Simulation summary

Calculations on CNOF5 in Cm, no. 8 with rev-vdW-DF2 yield an E_form of -1.38 eV/atom. With r²SCAN, we obtain for ZrNb7 in Im-3m, no. 229 a net magnetization of 0.00 μ_B/atom. Calculations on Mg2Cd in I4_1/amd, no. 141 with r2SCAN, for the best-conducting or the mean polarisation yield a lowest plasmon energy for the electric field along the most conductive direction or averaged over directions of 10.08 eV. With r2SCAN+rVV10, we obtain for Zn2P2Se6 in R-3, no. 148 an electron DOS mass of 0.25 m_e, an effective electron mass m_n* in the direction of lowest mass of 0.15 m_e, an electron effective mass in the heaviest direction of 0.73 m_e, an energy separation to the next conduction band at the CBM of 0.87 eV, a hole density-of-states effective mass of 3.19 m_e and an effective hole mass m_h* along the direction of smallest mass of 0.46 m_e. Calculations on CdV2O6 in C2/m, no. 12 with PBE0 yield a net magnetization of 0.00 μ_B/atom. Calculations on PbGa2S4 in I4, no. 79 with r2SCAN+rVV10 yield an E_form of -0.78 eV/atom. With HSE06, we obtain for Be4WO7 in F-43m, no. 216 a net magnetization of 0.00 μ_B/atom. Calculations on KN3 in C2/m, no. 12 (gap: HSE06, wavelength: 589, thickness: 500) with an independent-particle absorption spectrum (r2SCAN, shifted to HSE06's gap) yield a theoretical offset of the absorption edge above E_g of 0.42 eV and a polarization anisotropy of the absorption onset of 0.46 eV.